| compound | system | functional | shortest In-In distance in the cluster [Å] | shortest interatomic distance to H in the surface [Å] | qB(cluster) [e] | net spin magnetisation of the cluster by Hirshfeld partitioning [μ_B] | binding energy of the cluster to the surface, relative to the free cluster in the same frozen geometry (positive if bound) [eV] |
|---|---|---|---|---|---|---|---|
| a 3-atom In cluster on Si(100)-(2×1), with one H on each dimer atom | lowest heaped or upright form | r²SCAN+rVV10 | 2.92 | 2.38 | 0.29 | 2.3 | 0.77 |